Simulation summary

Zr2Si2SeS in No. 99
functional: PET-OMAD-S (machine-learned potential)
bulk modulus: 118 GPa

Ba2SiGeO6 in P21
functional: MACE-MPA-0 (machine-learned potential)
bulk modulus: 51 GPa

In3P2As in No. 8
functional: PBEsol
bulk modulus: 63 GPa

Al2Mo3Ta3C4 in No. 156
functional: MACE-MPA-0 (machine-learned potential)
bulk modulus: 200 GPa